Pca2_1 HfO2 (010) slab in vacuum (6 cation layers), polarization along c, H2O adsorbed on both sides, 1 per side per 26 Å² surface cell; PBEsol on r2SCAN+rVV10 geometries (remark: the same calculation in r2SCAN+rVV10 missed its lab check); surface energy (mean of both faces, relative to the crystal and free H2O at 0 K): 0.75 J/m^2; adsorption energy per H2O relative to the bare film (negative if favorable): -1.918 eV
NbAl3 [I4/mmm], (100) surface plane, axes: 3.8 × 3.8 × 8.6 Å; rev-vdW-DF2 (remark: not checked against measurements); surface energy: 2.15 J/m^2
M-phase (P21/c) Hf0.5Zr0.5O2 (011) film with 8 layers of metal ions and vacuum on both sides, alternating Hf and Zr planes, 2 H2O adsorbed per 38 Å² cell on each surface; r2SCAN on r2SCAN+rVV10 geometries (remark: the same calculation in r2SCAN+rVV10 missed its lab check); surface energy (mean of both faces, relative to the crystal and free H2O at 0 K): 0.15 J/m^2; adsorption energy per H2O relative to the bare film (negative if favorable): -1.779 eV
WSi2, (210) surface plane, C11b structure, unreconstructed, vicinal to (110); r2SCAN+rVV10 on rescaled PBEsol geometries (remark: not checked against measurements); surface energy: 2.90 J/m^2
a free-standing (0001) film of 8 cation layers cut from α (corundum, R-3c) Al2O3, indexed on a 4.8 × 4.8 × 13.0 Å cell, with 1 × (O replaced by 2 F) on each face per 20 Å² cell; r2SCAN+rVV10 (remark: not checked against measurements); surface energy (mean of both faces, relative to the crystal and free HF and H2O at 0 K): 0.20 J/m^2; energy relative to the bulk α (corundum, R-3c) phase and free HF and H2O at 0 K: 31.3 meV per cation; energy of the exchange reaction between the bare film and HF, evolving H2O, per O replaced by 2 F (negative if exothermic): -2.372 eV; absolute electrostatic potential energy difference between the vacuum regions on either side of the slab: 0.00 eV; ionisation potential shift relative to the clean slab (measured from the bulk valence band maximum, averaged over the two faces): 3.80 eV
CoSi2, (375) surface plane, structure: fluorite (C1), reconstruction: none, vicinal to: (111), terrace termination: full Si-Co-Si layer, edge termination: lowest in PBEsol energy at mid-range μ, least coordinated atom: Si (CN 5), Si surplus over bulk and terraces: 1 per period; PBEsol (remark: not checked against measurements); surface energy (chemical potentials midway between the pure elements' limits): 2.00 J/m^2
(10-10) slab in vacuum with 3 cation layers cleaved from bulk wurtzite ZnO (space group P6_3mc), no adsorbates; PBEsol on r2SCAN+rVV10 geometries (remark: not checked against measurements); surface energy (mean of both faces): 0.99 J/m^2; total energy with respect to the bulk wurtzite structure (space group P63mc): 344.9 meV per cation; absolute electrostatic potential energy difference between the vacuum regions on either side of the slab: 0.01 eV
W [Im-3m], (3 2 -1)-oriented surface, vicinal to (110), no surface reconstruction; RPBE on rescaled PBEsol geometries (remark: not checked against measurements); surface energy: 3.34 J/m^2
MoSi2, (3 2 -1)-oriented surface, C11b structure, unreconstructed, vicinal to (110), second lowest-energy edge termination in PBEsol at midway chemical potentials, whose least coordinated atom is Si with 5 neighbours, with 1 more Si atom per period than the crystal and its terraces would have; RPBE on rescaled PBEsol geometries (remark: not checked against measurements); surface energy (chemical potentials midway between the pure elements' limits): 2.22 J/m^2
freestanding ZrO2 membrane with (100) faces and 6 cation layers, derived from the antipolar orthorhombic Pbca polymorph, indexed with a = 10.1 Å, b = 5.3 Å, c = 5.1 Å, coverage of 3 H2O per 27 Å² on each surface; r2SCAN+rVV10 (remark: this method missed its lab check); surface energy (mean of both faces, relative to the crystal and free H2O at 0 K): -0.51 J/m^2; adsorption energy per H2O relative to the bare film (negative if favorable): -1.463 eV
free-standing (110) film of 3 cation layers cut from zinc blende (F-43m) AlN, indices based on a 4.4 × 4.4 × 4.4 Å unit cell, bare surfaces; LDA on r2SCAN+rVV10 geometries (remark: not checked against measurements); surface energy (mean of both faces): 2.69 J/m^2; total energy with respect to the bulk wurtzite structure (space group P63mc): 1549.0 meV per cation; energy of the crystal that it was cut from relative to the bulk wurtzite (P63mc) phase: 45.3 meV per cation; absolute electrostatic potential energy difference between the vacuum regions on either side of the slab: 0.00 eV
unsupported (001) slab of rutile TiO2 (space group P42/mnm) containing 10 cation layers, no adsorbates; LDA on r2SCAN+rVV10 geometries (remark: not checked against measurements); surface energy (mean of both faces): 1.59 J/m^2; absolute electrostatic potential energy difference between the vacuum regions on either side of the slab: 0.01 eV
TiN [Fm-3m], (331) surface, unreconstructed, vicinal to N-ended (111), lowest-energy edge termination in PBEsol at midway chemical potentials, whose least coordinated atom is N with 3 neighbours, with 0.67 fewer N atoms per period than the crystal and its terraces would have; r2SCAN+rVV10 on rescaled PBEsol geometries (remark: not checked against measurements); surface energy (chemical potentials midway between the pure elements' limits): 3.25 J/m^2
isolated SnO2(110) slab of 4 cation planes built from the α-PbO2-like Pbcn phase, indices based on a 4.7 × 5.7 × 5.2 Å unit cell, bare surfaces; PBEsol on r2SCAN+rVV10 geometries (remark: not checked against measurements); surface energy (mean of both faces): 1.35 J/m^2; relative energy with respect to the bulk rutile phase (P42/mnm): 451.3 meV per cation; parent-crystal energy referenced to the bulk P42/mnm rutile phase: 42.4 meV per cation; absolute electrostatic potential energy difference between the vacuum regions on either side of the slab: 0.00 eV
Al [Fm-3m], (354) surface, unreconstructed, vicinal to (111); PBEsol (remark: not checked against measurements); surface energy: 1.09 J/m^2; vs expt.: Al (Fm-3m): mean surface energy = 1.14 J/m² (in ultra high vacuum or helium)
RuAl [Pm-3m], (5 5 -1)-oriented surface, unreconstructed, vicinal to (110), most stable step-edge termination (PBEsol, mid-range chemical potentials), lowest-coordinated atom 7-fold Al, excess of 0.5 Al atoms per period relative to bulk plus terraces; RPBE on rescaled PBEsol geometries (remark: not checked against measurements); surface energy (chemical potentials midway between the pure elements' limits): 2.09 J/m^2
isolated slab of 6 cation layers cut parallel to the (-201) plane of β-Ga2O3 (space group C2/m), indexed on a 12.2 × 3.0 × 5.8 Å cell, 2×1 cell, with 1 × (O replaced by 2 F) on each face per 45 Å² cell; r2SCAN+rVV10 (remark: not checked against measurements); surface energy (mean of both faces, relative to the crystal and free HF and H2O at 0 K): 0.61 J/m^2; energy relative to the bulk β (C2/m) phase and free HF and H2O at 0 K: 141.9 meV per cation; energy of the exchange reaction between the bare film and HF, evolving H2O, per O replaced by 2 F (negative if exothermic): -1.911 eV; absolute electrostatic potential energy difference between the vacuum regions on either side of the slab: 0.00 eV; ionisation potential shift relative to the clean slab (measured from the bulk valence band maximum, averaged over the two faces): 1.24 eV
free-standing (0001) film of 6 cation layers cut from layered hexagonal (P63/mmc) GaN, indices based on a 3.3 × 3.3 × 4.7 Å unit cell, bare surfaces; r2SCAN+rVV10 (remark: not checked against measurements); surface energy (mean of both faces): 0.64 J/m^2; total energy with respect to the bulk wurtzite structure (space group P63mc): 618.1 meV per cation; energy of the crystal that it was cut from relative to the bulk wurtzite (P63mc) phase: 491.3 meV per cation; absolute electrostatic potential energy difference between the vacuum regions on either side of the slab: 0.01 eV
Al3Sc [Pm-3m], (110) surface, outer planes as cut: AlSc/Al2/AlSc/Al2 at depths of 0.0/1.4/2.9/4.3 Å; optB88-vdW//rev-vdW-DF2 (remark: not checked against measurements); surface energy (at mid-range chemical potentials): 1.61 J/m^2
CuAl [C2/m], (111) surface plane, outer planes as cut: Al2/Cu/AlCu/Cu at depths of 0.0/0.8/1.1/1.4 Å, axes: 12.1 × 4.1 × 6.9 Å; r2SCAN+rVV10//rev-vdW-DF2 (remark: not checked against measurements); surface energy (at mid-range chemical potentials): 1.99 J/m^2
Mo3Al [Pm-3n], (110) surface, outer planes as cut: Al2/Mo2/Mo2/Mo2 at depths of 0.0/0.9/1.8/2.6 Å; rev-vdW-DF2 (remark: not checked against measurements); surface energy (at mid-range chemical potentials): 2.51 J/m^2; surface energy (Al-poor limit): 2.64 J/m^2; surface energy (Al-rich limit): 2.38 J/m^2